{"compound": "a single Ru adatom on Cu(111) with Ge in a quarter of its top layer", "method": "transition-state theory on RPBE with r²SCAN+rVV10's prefactor", "remark": "not checked against measurements; functionals disagree on its spin; the added element's arrangement is assumed", "rate per path of hopping in the easiest direction (25 °C) [s⁻¹]": 2.1e+06, "rate per path of hopping in the easiest direction (100 °C) [s⁻¹]": 3.6e+07, "rate per path of hopping in the easiest direction (250 °C) [s⁻¹]": 9.1e+08, "rate per path of hopping in the easiest direction (400 °C) [s⁻¹]": 5.4e+09}
{"compound": "single Ag adatom on a (1×1) Ag monolayer on Ru(0001)", "method": "transition-state theory on r²SCAN+rVV10", "remark": "not checked against measurements; the added element's arrangement is assumed; only a scale, as the barrier is under 3 kT", "rate per path of hopping in the easiest direction (25 °C) [s⁻¹]": 2.4e+11, "rate per path of hopping in the easiest direction (100 °C) [s⁻¹]": 3.3e+11, "rate per path of hopping in the easiest direction (250 °C) [s⁻¹]": 4.8e+11, "rate per path of hopping in the easiest direction (400 °C) [s⁻¹]": 5.9e+11}